crystal; symmetry; system; method; result
orthorhombic silicon diarsenide; Pbam; 2D form, 2-layer slab; rVV10; electron affinity 4.13 eV
LaRhPdP2; -; (100) film, about 8 Å thick (on the ordered crystal's own axes), with Y for the outermost La; PBEsol+SOC; density of states within about 0.2 eV of the Fermi level 0.612 states/eV per atom